{"formula": "bare Si(100), with buckled dimers (p(2×2)) versus amorphous Al2O3 with 7.2 OH per nm²", "case": "initial uptake of (tert-butyl)phosphine with no inhibitor, precursor at 10 Pa", "xc": "transition-state theory on rev-vdW-DF2//r²SCAN+rVV10 (no better than guessing on published processes)", "remark": "this method missed its lab check on sticking probabilities; first steps on ideal surfaces, not a film's selectivity; one patch of a glass that a learned potential made; the limits are for a further step that takes 1 s or no time; the slab has a lower form; this approach missed its lab check on selectivity; uptake on Al2O3 may be too low; uptake on bare Si may be too low", "lower limit of log10 of the uptake rate on bare Si over that on Al2O3 (400 °C)": 7.3, "lower limit of log10 of the uptake rate on bare Si over that on Al2O3 (500 °C)": 5.9, "lower limit of log10 of the uptake rate on bare Si over that on Al2O3 (600 °C)": 5.1, "upper limit of log10 of the uptake rate on bare Si over that on Al2O3 (400 °C)": 17.3, "upper limit of log10 of the uptake rate on bare Si over that on Al2O3 (500 °C)": 15.7, "upper limit of log10 of the uptake rate on bare Si over that on Al2O3 (600 °C)": 14.5}